1. TiAl3 in I4/mmm, tetragonal, Ir replacing Ti (Ir_Ti), chemical potentials bounded by the elemental phases or spontaneous vacancy formation, competing compounds not considered: PBEsol on r2SCAN geometries (remark: not checked against measurements) solution energy (Ti-rich, Ir from bulk Ir) 0.22 eV, solution energy (Al-rich, Ir from bulk Ir) -1.40 eV
2. MoN in Pnma, orthorhombic, Ni replacing N (Ni_N), chemical potentials bounded by the elemental phases or spontaneous vacancy formation, competing compounds not considered: optB86b-vdW on r2SCAN geometries (remark: not checked against measurements; the perfect host can distort, which makes this less sure) solution energy (Mo-rich, Ni from bulk Ni) 2.70 eV, solution energy (N-rich, Ni from bulk Ni) 3.77 eV
3. HfN in Fm-3m, cubic, Co replacing N (Co_N), chemical potentials bounded by the elemental phases or spontaneous vacancy formation, competing compounds not considered: PBEsol on r2SCAN geometries (remark: not checked against measurements) solution energy (Hf-rich, Co from bulk Co) 1.90 eV, solution energy (N-rich, Co from bulk Co) 3.80 eV
4. V2N in P-31m, trigonal, W replacing vanadium (W_V), chemical potentials bounded by the elemental phases or spontaneous vacancy formation, competing compounds not considered: DFT (r2SCAN) (remark: not checked against measurements) solution energy (V-rich, W from bulk W) 1.43 eV, solution energy (N-rich, W from bulk W) -0.21 eV
5. thallium interstitial in methylated silica glass (SiCOH) with two methyls per three silicon atoms, q = +2 e, Fermi level in mid-gap, arithmetic mean over the global-minimum sites of the cells: HSE06 on r2SCAN geometries (remark: not checked against measurements; the glass is a bond-switching model; charge or spin leaves the guest in some cells) solution energy (against a free Tl atom) 2.26 eV
6. a-TiO2, one H2O molecule, min.-energy site, 1 cell, d(center–nearest atom) = 2.31 Å in pristine glass, min. contact d(H···O) = 1.58 Å: r2SCAN+rVV10 (remark: not checked against measurements; a learned potential made the glass; for the intact gas, which may also react with the glass) solution energy (from the free gas, negative if bound) -0.82 eV, zero-point correction to the solution energy 0.12 eV
7. barium interstitial in methylated silica glass (SiCOH) with two methyls per three silicon atoms, q = +2 e, Fermi level in mid-gap, arithmetic mean over the global-minimum sites of the cells: DD-PBE0 on r2SCAN geometries (remark: not checked against measurements; the glass is a bond-switching model) solution energy (against a free Ba atom) -4.67 eV
8. Mo3Si in Pm-3n, cubic, H interstitial (H_i), ground-state site, H source gas: H2: RPBE on rescaled r2SCAN geometries (remark: not checked against measurements) solution energy (without zero-point energy) 1.10 eV, solution energy (with zero-point energy from r2SCAN) 1.24 eV
9. a-SiN:H ([H] = 20 at.%, cell composition Si44N62H26), one Ne atom, min.-energy site, 1 cell, d(center–nearest atom) = 2.27 Å in pristine glass, min. contact d(Ne···H) = 2.31 Å: r2SCAN+rVV10 (remark: not checked against measurements; the glass is a bond-switching model) solution energy (from the free gas, negative if bound) -0.07 eV, zero-point correction to the solution energy 0.02 eV
10. amorphous Si42C10O64 cell representing H-free SiOC with 9 at.% C, one N2 molecule, min.-energy site, 1 cell, d(center–nearest atom) = 3.22 Å in pristine glass, min. contact d(N···O) = 3.04 Å: r2SCAN+rVV10 (remark: not checked against measurements; the glass is a bond-switching model; for the intact gas, which may also react with the glass) solution energy (from the free gas, negative if bound) -0.29 eV, zero-point correction to the solution energy 0.02 eV
11. NiAl in Pm-3m, Fe on Ni's site, rich limits set by the pure elements or spontaneous vacancies, ignoring other compounds: optB86b-vdW on r2SCAN geometries (remark: not checked against measurements) solution energy (Ni-rich, Fe from bulk Fe) 0.65 eV, solution energy (Al-rich, Fe from bulk Fe) -0.42 eV
12. amorphous SiBCN with 8% H (modelled as Si28B24N54C8H10), one Ne atom, at one cell's lowest site, centred 2.4 Å from the nearest atom of the undisturbed glass, closest contact Ne to H 2.42 Å: r2SCAN on r2SCAN+rVV10 geometries (remark: not checked against measurements; the glass is a bond-switching model) solution energy (from the free gas, negative if bound) -0.06 eV
13. Ta2N in P-31m, trigonal, Sn replacing Ta (Sn_Ta), chemical potentials bounded by the elemental phases or spontaneous vacancy formation, competing compounds not considered: DFT (r2SCAN) (remark: not checked against measurements) solution energy (Ta-rich, Sn from bulk Sn) 3.68 eV, solution energy (N-rich, Sn from bulk Sn) 2.14 eV
14. ScAl in Pm-3m, cubic, Cl interstitial (Cl_i), lowest-energy site, Cl coordinated by 2 Al and 4 Sc, Cl from HCl with H2 as by-product: r2SCAN+rVV10 on rescaled r2SCAN geometries (remark: not checked against measurements) solution energy (without zero-point energy) 1.65 eV, solution energy (with zero-point energy from r2SCAN) 1.66 eV
15. amorphous InGaZnO4, one He atom, at one cell's lowest site, centred 1.35 Å from the nearest atom of the undisturbed glass, closest contact He to O 2.55 Å: PBE0-D3(BJ) on r2SCAN+rVV10 geometries (remark: not checked against measurements; a learned potential made the glass; bonds of the glass change) solution energy (from the free gas, negative if bound) 0.32 eV
16. added Ni atom in a-SiN:H (H content 20 at.%), q = +1 e, Fermi level in mid-gap, arithmetic mean over the global-minimum sites of the cells: DD-PBE0 on r2SCAN geometries (remark: not checked against measurements; the glass is a bond-switching model) solution energy (against a free Ni atom) -2.60 eV